clean InAs (110) facet, reaction In(CH3)3(g) → In(CH3)2* + CH3* (dissociative adsorption; In(CH3)2 goes to the As atom and CH3 to the In atom) at two bonded surface atoms (bare In and bare As), 1.57 nm² cell; r2SCAN+rVV10; In–As distance for the bond formed in the reaction, in the product: 2.61 angstrom; C–In distance for the bond formed in the reaction, in the product: 2.17 angstrom